Within r2SCAN, EuAgSeF (P4/nmm, No. 129) is found to have a shear modulus G of 28.0 GPa, a modulus of elasticity in tension of 72.9 GPa, a Poisson ratio (ν) of 0.30, a mass density of 7.53 g cm⁻³, an inverse volume compressibility of 61.3 GPa and a universal anisotropic index of 0.22.
HfTi3Bi (C2/m) was studied in r2SCAN, where its shear modulus G equals 50.1 GPa, its modulus of elasticity in tension equals 128 GPa, its Poisson ratio (ν) equals 0.28, its mass density equals 8.73 g cm⁻³, its inverse volume compressibility equals 97.6 GPa and its universal anisotropic index equals 1.2.